DFT results

r2SCAN meta-GGA run on Mo at the Rh(111)/N-terminated wurtzite AlN(000-1) coincidence interface, one solute atom per 0.75 nm², matched at 4:3 surface cells, rotated by 30°, AlN strained by -0.1% and -0.1% (remark: not checked against measurements; an idealized interface, with no sites tried inside the AlN) finished: free-surface segregation energy from a substitutional site in bulk Rh (negative if bound) (solute on the Rh fracture surface) = -0.34 eV
r2SCAN meta-GGA run on Ti at the coincidence interface of Rh(111) with TiN(001), one solute atom per 1.00 nm², matched at 16:11 surface cells, rotated by 4.3°, TiN strained by 2.4% and -0.8% (remark: not checked against measurements; an idealized interface, with no sites tried inside the TiN; the host has moments that may be an artifact) finished: free-surface segregation energy from a substitutional site in bulk Rh (negative if bound) (solute on the Rh fracture surface) = -0.36 eV